Calculations on CH$_2$CCHC* → CHCCHC* + H* on the Al-terminated θ-CuAl$_2$(001) surface with rev-vdW-DF2 (remark: the surface itself rearranges) yield a C-H bond length in the transition state (breaking bond) of 1.83 Å, a magnitude of the imaginary vibrational wavenumber at the saddle point, slab kept rigid of 604 cm⁻¹, a q$_{ads}$(TS), net Bader charge of -3.83 e and a ZPE(TS) − ZPE(reactant state) of -0.19 eV.

Calculations on the reaction Ru(PhEt)(chd)* → Ru(cyclo[C(CHCH3)CHCHCHCHCH])(chd)* + H* on Ru(0001) precovered with 0.6 PhEt per nm² (1.59 nm² cell, PhEt: ethylbenzene, chd: 1,3-cyclohexadiene) with rev-vdW-DF2 yield a C-H bond length in the transition state (breaking bond) of 1.46 Å, a magnitude of the imaginary vibrational wavenumber at the saddle point, slab kept rigid of 844 cm⁻¹, a q$_{ads}$(TS), net Bader charge of -0.30 e and a ZPE(TS) − ZPE(reactant state) of -0.14 eV.